Computed values

Formula & System & Functional & Remark & Result \\
\hline
SrHfO3 perovskite with 1 Sr on Hf sites and 1 oxygen vacancy per 8 f.u. & zero-stress geometry in P1, lowest-energy atomic arrangement found, axes chosen so that a_pc ≤ b_pc ≤ c_pc & LDA & not checked against measurements & lattice constant a 4.039 Å; lattice constant b 4.069 Å; lattice constant c 4.096 Å; volume per formula unit 67.32 Å³; mean bond angle at the anions that join octahedra 154.0 degrees; largest deviation of a cell angle from 90° 0.7 degrees \\
HfO2:Al (Pca2₁, 6.25% cation-site substitution, 1.56% of O sites vacant for charge balance) & (001) film, ε_xx = ε_yy = 0%, single SQS cell (Hf30Al2O63) & r2SCAN+rVV10 & not checked against measurements & lattice constant a 5.223 Å; lattice constant b 4.998 Å; lattice constant c 5.033 Å \\
polar orthorhombic (Pca21) Hf0.5Zr0.5O2 with Mg on 9.38% of the cation sites and compensating vacancies on 4.69% of the O sites & stress-free, one quasi-random Zr15Hf14Mg3O61 cell & r²SCAN & not checked against measurements & lattice constant a 5.218 Å; lattice constant b 5.055 Å; lattice constant c 5.083 Å \\
wurtzite BeO with Mg on 4.17% of the cation sites & stress-free, one quasi-random Be46Mg2O48 cell & HSE06 & not checked against measurements & lattice constant a 2.710 Å; lattice constant c 4.387 Å \\
hexagonal GaN (layered, basal planes fixed flat) with 6.25% Ca cation-site occupancy and a compensating N-site vacancy fraction of 2.08% & stress-free, Ga45Ca3N47 SQS supercell, one configuration & r2SCAN+rVV10 & not checked against measurements & lattice constant a 3.357 Å; lattice constant c 4.629 Å \\
layered hexagonal (held flat) AlN with Sc on 50% of the cation sites & clamped to the wurtzite phase's (0001) plane at 0% biaxial strain, one quasi-random Al24Sc24N48 cell & r²SCAN & not checked against measurements & lattice constant a 3.377 Å; lattice constant c 4.484 Å \\
the 180° domain wall on (11-20) in wurtzite Al0.583Sc0.208Y0.208N & the armchair inversion boundary, one random arrangement of 240 sites & r2SCAN+rVV10 & - & lattice constant a (of a single domain) 3.362 Å; lattice constant c (of a single domain) 5.075 Å \\
rutile TiO2 & (100) film at 0% biaxial strain, space group P42/mnm, the ideal rutile cell's axes & LDA & not checked against measurements & lattice constant a 4.551 Å; lattice constant b 4.552 Å; lattice constant c 2.919 Å; volume per formula unit 30.24 Å³ \\
polar o-phase of ZrO2 (Pca2₁) & (001) film, equibiaxial strain +2% (tensile positive) & r²SCAN & not checked against measurements & lattice constant a 5.392 Å; lattice constant b 5.173 Å; lattice constant c 5.043 Å \\
h-BN-like Al0.83Sc0.17N with 16.7% Ga substitution on the cation sublattice, layers constrained to be planar & stress-free, Al32Sc8Ga8N48 SQS supercell, one configuration & PBEsol & - & lattice constant a 3.372 Å; lattice constant c 4.283 Å \\
Gd-doped zinc-blende Al0.67Sc0.33N (12.5% of cations replaced) & stress-free, Al26Sc16Gd6N48 SQS supercell, one configuration & PBEsol & not checked against measurements & lattice constant a 4.642 Å \\
polar orthorhombic (Pca21) HfO2 with N on 1.56% of the anion sites and F on 1.56% of the anion sites & relaxed lattice, Hf32O62NF simulation cell & PBEsol & not checked against measurements & lattice constant a 5.229 Å; lattice constant b 5.022 Å; lattice constant c 5.050 Å \\